Computed values

According to GGA-PBE, the (0 1 0) face of CdZn3O4 (Cm) (thickness t = 8.3 Å) has an electron affinity of 4.66 eV.
At the PET-OMat-S+D3(BJ) (machine-learned potential) level, Hg4Te3Se (P-43m) shows a volume of 33.8 Å³/atom.
According to GGA-PBE, PbFe2SnO6 (R3) has a maximum atom-resolved spin moment of 3.931 μ_B.
According to PBE+D3(BJ), a sheet of γ-GaSe (R3m) (3 layers) has a cleaving energy of 0.31 J/m2.